Calculated properties

CaPdAlSi2 (space group I-4m2), Ga atom occupying a Si lattice site (Ga(Si)), site fraction 1/18
functional: TM
remark: doubtful: it includes the strain energy of another functional's geometry
ΔE_sub: 0.08 eV

La12In3Ga (space group P4/mmm), Zr atom occupying a La lattice site (Zr(La)) (site 3 of 5), site fraction 1/24
functional: r2SCAN meta-GGA
ΔE_sub: 0.63 eV

TaNb2Ge2 (space group P4/mbm)
functional: rVV10
remark: doubtful: it includes the strain energy of another functional's geometry
heat of formation: -0.31 eV per atom

NbW4 (space group C2/m), (110) facet, t_film = 4.2 Å
functional: r2SCAN meta-GGA
near-Fermi-level density of states (DOS, window half-width ≈ 0.2 eV): 0.895 states/eV per atom

ScFe3 (space group R-3m), neutral Fe vacancy (V(Fe)) (site 3 of 3), 36-atom host supercell, Fe-rich regime
functional: PET-OMat-S (machine-learned potential)
energy of formation: 2.11 eV

SrAgO2 (space group P4/mmm), S substituting for O, 1 in 16
functional: GGA-PBEsol
ΔE_sub: 2.02 eV

Al2B3As3Sb2 (space group C2), Ga atom occupying an Al lattice site (Ga(Al)) (site 2 of 2), site fraction 1/10
functional: HSE06 hybrid DFT
near-Fermi-level density of states (DOS, window half-width ≈ 0.4 eV): 0.028 states/eV per atom

HfTaFe4 (space group F-43m), Al atom occupying a Fe lattice site (Al(Fe)), site fraction 1/16
functional: r2SCAN meta-GGA
lattice parameter a: 6.949 Å
average distance from the impurity site to the 6 nearest atoms: 2.495 Å
ΔV_atom/V_atom: 0.706 %

Hf2CuSi4 (space group Cmcm), (001) facet, t_film = 3.6 Å
functional: r2SCAN meta-GGA
near-Fermi-level density of states (DOS, window half-width ≈ 0.2 eV): 0.539 states/eV per atom

NaGeP (space group P63mc), (11-20) facet, t_film = 10.9 Å
functional: DFT-LDA
calculated electronic band gap: 0.43 eV

ThSi2-type YSi2 (space group I41/amd), Ga atom occupying a Si lattice site (Ga(Si)), site fraction 1/36
functional: HSE06 hybrid DFT
ΔE_sub: -0.43 eV

Rb2K2OBr2 (space group I4/mmm), neutral K interstitial (K(i)), 35-atom supercell
functional: mTASK
calculated widest band gap in the vicinity of the Fermi level: 2.568 eV
calculated gap between the highest occupied and lowest unoccupied levels: 0.000 eV